Computed values

Crystal, Symmetry, Theory, Interband ε_2 at 0.5 eV, Interband ε_2 at 0.75 eV, Interband ε_2 at 1 eV, Interband ε_2 at 1.25 eV, Interband ε_2 at 1.5 eV, Interband ε_2 at 2 eV
CaLaCu, I4mm, r2SCAN+rVV10, 43, 47, 33, 34, 21, 13